First-principles data

FeCl + O⁻ channel of DEA to gaseous FeOCl by PBE0-D3(BJ)//ωB97X-D3(BJ) (remark: not checked against measurements; a ground state's spin is unsure) => 0 K thermochemical threshold energy 3.07 eV
OH⁻ + Ru DEA channel of gaseous Ru(OH) by PBE0-D3(BJ)//ωB97X-D3(BJ) (remark: not checked against measurements; an atom's spin-orbit lowering may be too small) => 0 K thermochemical threshold energy 1.61 eV
gas-phase dissociative ionization e⁻ + SnF4(OMe2) → SnF4⁺ + Me2O + 2 e⁻ by ωB97M-V//ωB97X-D3(BJ) (remark: not checked against measurements) => 0 K thermochemical threshold energy 14.94 eV
gas-phase dissociative ionization e⁻ + Si(NMe2)2 → Si(NMe2)⁺ + NMe2 + 2 e⁻ by CCSD(T)//ωB97X-D3(BJ) (remark: not checked against measurements) => 0 K thermochemical threshold energy 9.99 eV
the gas-phase dissociative ionization e⁻ + ZrOBr → ZrBr⁺ + O + 2 e⁻ by r2SCAN-D4//ωB97X-D3(BJ) (remark: not checked against measurements) => 0 K thermochemical threshold energy 14.44 eV
C6F5 + H⁻ channel of DEA to gaseous C6HF5, parent molecule: pentafluorobenzene by PBE0-D3(BJ)//ωB97X-D3(BJ) (remark: not checked against measurements) => 0 K thermochemical threshold energy 4.34 eV
WCl + O⁻ channel of DEA to gaseous WOCl by B2GP-PLYP-D3(BJ)//ωB97X-D3(BJ) (remark: not checked against measurements) => 0 K thermochemical threshold energy 6.40 eV
the gas-phase dissociative ionization e⁻ + NbOF3 → NbOF2⁺ + F + 2 e⁻ by CCSD(T)//ωB97X-D3(BJ) (remark: not checked against measurements; some of this molecule's thresholds have a large triples correction) => 0 K thermochemical threshold energy 15.03 eV